First-principles data

rev-vdW-DF2 run on Si(111), with one OH on each top Si atom, ordered monolayer of the aminosilane C16H37NSi (O-H* + R-SiMe2(NMe2) → O-SiMe2R* + HNMe2, R = dodecyl), coverage 2.23 molecules nm⁻², 2 per surface cell (remark: this kind of calculation missed its lab check; such tilts were far too large) finished: average tilt of the tails away from the perpendicular to the surface = 63.5 °
rev-vdW-DF2 run on pristine Ir(111), ordered monolayer of the alkyne C10H18 (R-C≡CH → RCC* + ½ H2, R = octyl), coverage 4.49 molecules nm⁻², 2 per surface cell (remark: this kind of calculation missed its lab check; such tilts were far too large) finished: average tilt of the tails away from the perpendicular to the surface = 37.5 °
rev-vdW-DF2 run on clean AlN(10-10) surface, ordered monolayer of the thiol C6HF5S (R-SH → RS* + H*, R = pentafluorophenyl, H* on a surface anion), coverage 4.32 molecules nm⁻², 2 per surface cell (remark: this kind of calculation missed its lab check; such tilts were far too large) finished: average tilt of the tails away from the perpendicular to the surface = 18.5 °
rev-vdW-DF2 run on bare tetragonal SrTiO3(001), TiO2-ended, ordered monolayer of the alcohol C12H26O (R-OH → RO* + H*, R = dodecyl, H* on a surface anion), coverage 4.95 molecules nm⁻², 3 per surface cell (remark: this kind of calculation missed its lab check; such tilts were far too large; protons moved, so the layer isn't quite the equation's product) finished: average tilt of the tails away from the perpendicular to the surface = 32.3 °
rev-vdW-DF2 run on bare (001)-oriented monoclinic WO3 surface, ordered monolayer of the thiol C6HF5S (R-SH → RS* + H*, R = pentafluorophenyl, H* on a surface anion), coverage 3.69 molecules nm⁻², 2 per surface cell (remark: this kind of calculation missed its lab check; such tilts were far too large; protons moved, so the layer isn't quite the equation's product) finished: average tilt of the tails away from the perpendicular to the surface = 34.5 °
rev-vdW-DF2 run on bare Ag(111), ordered monolayer of the sulfonic acid C12H26O3S (R-SO3H → RSO3* + ½ H2, R = dodecyl), 3.97 molecules per nm², 2 per cell (remark: this kind of calculation missed its lab check; such tilts were far too large) finished: average tilt of the tails away from the perpendicular to the surface = 45 °
rev-vdW-DF2 run on clean RuAl(110) surface, ordered monolayer of the phosphonic acid C4H11O3P (R-PO(OH)2 → RPO3* + H2, R = butyl), coverage 3.19 molecules nm⁻², 2 per surface cell (remark: this kind of calculation missed its lab check; r2SCAN+rVV10's magnetism here may be an artefact; such tilts were far too large; the molecules pull a cation off the surface, and may etch it) finished: average tilt of the tails away from the perpendicular to the surface = 36 °
rev-vdW-DF2 run on bare W2N(001) crystallizing in the tetragonal β-Mo2N type, ordered monolayer of the thiol C12H26S (R-SH → RS* + ½ H2, R = dodecyl), coverage 3.64 molecules nm⁻², 2 per surface cell (remark: this kind of calculation missed its lab check; such tilts were far too large) finished: average tilt of the tails away from the perpendicular to the surface = 52.5 °
rev-vdW-DF2 run on bare TiN(100), ordered monolayer of the amine C4H11N (R-NH2 → RNH2*, R = butyl), 4.48 molecules per nm², 2 per cell (remark: this kind of calculation missed its lab check; such tilts were far too large) finished: average tilt of the tails away from the perpendicular to the surface = 45.5 °
rev-vdW-DF2 run on bare β-Mo2N(001), ordered monolayer of the carboxylic acid C5H10O2 (R-COOH → RCOO* + ½ H2, R = butyl), coverage 3.69 molecules nm⁻², 2 per surface cell (remark: this kind of calculation missed its lab check; r2SCAN+rVV10's magnetism here may be an artefact; such tilts were far too large) finished: average tilt of the tails away from the perpendicular to the surface = 69 °
rev-vdW-DF2 run on uncoated rutile-phase SnO2(110), ordered monolayer of the carboxylic acid C12H24O3 (R-COOH → RCOO* + H*, R = 11-hydroxyundecyl, H* on a surface anion), coverage 4.66 molecules nm⁻², 2 per surface cell (remark: this kind of calculation missed its lab check; sensitive to the slab's thickness; such tilts were far too large; not every molecule is bonded to the surface; protons moved, so the layer isn't quite the equation's product) finished: average tilt of the tails away from the perpendicular to the surface = 39 °
rev-vdW-DF2 run on bare Pt(111), ordered monolayer of the phosphonic acid C12H27O3P (R-PO(OH)2 → RPO3* + H2, R = dodecyl), 4.28 molecules per nm², 2 per cell (remark: this kind of calculation missed its lab check; such tilts were far too large) finished: average tilt of the tails away from the perpendicular to the surface = 42 °